First-principles data

| crystal | symmetry | system | functional | remark | result |
|---|---|---|---|---|---|
| gas-phase dissociative electron attachment e⁻ + Hacac → CH3C(OH)CHCO⁻ (rearranged) + CH3 | - | parent molecule: acetylacetone (enol) | B2GP-PLYP-D3(BJ)//ωB97X-D3(BJ) | not checked against measurements | thermodynamic threshold energy at 0 K 0.89 eV |
| O3 on clean W(110) | - | coverage 0.88 per nm², reacted: split into 3 × O (on W), 2 O-O bonds opened | r2SCAN+rVV10 | - | Bader charge of the adsorbate, summed over its original atoms -3.45 e; adsorption-induced work function change 0.04 eV |
| oxygen-deficient ferroelectric o-phase HfO2 (Pca2_1), uncompensated, O-site vacancy fraction 3.12% | - | (001) film at 0% biaxial strain, Hf32O62 cell, uniform polarization reversal through the tetragonal structure | r2SCAN+rVV10 | this method missed its lab check; real films switch at far lower fields | forward intrinsic coercive field (maximum-slope estimate from the switching path) 18.7 MV/cm; intrinsic E_c from the steepest slope of the path (backward) 18.7 MV/cm |
| •Si≡Si3 defect near the HfO2/Si(001) interface | - | depth 0.6 Å in the Si, upper (001) face against HfO2, interface 1 | TASK | one site in one model; one charge is only metastable; a nearby site is lower; a lower state of another sort isn't counted; the same calculation in HSE06 failed its lab check | E(+1/0) − E_V, with E_V of Si -0.21 eV |
| atomic O adsorbed on bare Cu(111) | - | coverage 1.14 per nm² | rev-vdW-DF2 | - | shortest O_ads–Cu_surf bond distance 1.89 Å |
| InGaZnO4 in the amorphous phase | - | O atom (bonded to 1 In and 3 Ga; 2.81 Å from the defect) at an O vacancy (charge 0; the missing O was bonded to 1 In, 1 Ga and 1 Zn; nearest metals Ga at 1.8 Å, In at 2.1 Å, Zn at 2.4 Å, Ga at 2.8 Å and Ga at 3.2 Å) | r2SCAN meta-GGA | not checked against measurements; a learned potential made the glass; it may ionize in a larger cell; with the core hole its sign may differ | initial-state chemical shift of the O 1s binding energy from its mean in the defect-free film 0.21 eV; initial-state O 1s core-level shift (CLS) from the same atom's binding energy in the pristine structure 0.01 eV |
| Se vacancy with added O near the interface of amorphous HfO2 on monolayer WSe2 | - | within 1L WSe2, 1.6 Å away from interface no. 1 | r2SCAN+rVV10 | one site in one model; not checked against measurements | passivation reaction energy (negative if exothermic) exchanging atoms with O2 molecules (Fermi level at mid-gap of monolayer WSe2) -4.66 eV; passivation reaction energy (negative if exothermic) from H2O, releasing H2 (Fermi level at mid-gap of monolayer WSe2) -2.18 eV |
| TiN (100), bare | - | reaction [CH3O]* + Mo(PhEt)2 → [CH3O]Mo(PhEt)* + PhEt (Mo(PhEt)2 = bis(ethylbenzene)molybdenum) at a full inhibitor layer of trimethoxy(propyl)silane (bound by Si(nPr)(OMe)3 → SiC5H13O2* + CH3O*; 1.7 per nm²), less one molecule per cell,, 1.78 nm² surface unit cell | r2SCAN+rVV10 | not checked against measurements; its electronic state is in doubt | ΔE_rxn (separated reactants → adsorbed products) -1.45 eV; reaction energy from the separated reactants to the separated products -0.75 eV |
| amorphous In-Ga-Zn-O (In:Ga:Zn = 1:3:6) | - | Zn atom (neighbours O at 1.94, 1.96, 1.99 and 2.03 Å; H at 1.81 Å; nearest metal Zn at 2.84 Å; 1.81 Å from the defect) at interstitial H (charge 0; as H on metal; nearest metals Zn at 1.8 Å, Zn at 2.4 Å, Ga at 2.7 Å, Ga at 2.8 Å and In at 3.3 Å) | r2SCAN meta-GGA | a learned potential made the glass; the structure isn't a minimum in HSE06; the isotropic part lacks core polarization; this form is never the stable one in HSE06 | isotropic value of the ⁶⁷Zn hyperfine A tensor -52.6 MHz; principal value of A(⁶⁷Zn) with the smallest magnitude -39.6 MHz; intermediate-magnitude ⁶⁷Zn A-tensor principal component -49.0 MHz; principal value of A(⁶⁷Zn) with the largest magnitude -69.1 MHz |
| [IrCl4(H2O)2]- (solvent: water) | - | octahedral, S = 0 | B3LYP-D4/C-PCM with no outer waters | - | highest vibrational wavenumber in the harmonic approximation 3756 1/cm |
| Ru | P63/mmc | free-standing 1.88 nm thick (10-10) film, 16 atomic layers, both faces Ru-terminated and cut 0.78 Å above the next layer | r2SCAN meta-GGA | magnetic here, unlike the bulk, perhaps spuriously; functionals differ widely on its moments | density of states at the Fermi level 0.883 states/(eV atom) |
| NH3 on Rh(111) in the presence of preadsorbed acac (1.3 ligands/nm²) | - | 1.57 nm² cell, acac: acetylacetonate | rev-vdW-DF2 | this method missed its lab check on clean surfaces | binding energy to the surface (negative if bound) -1.28 eV |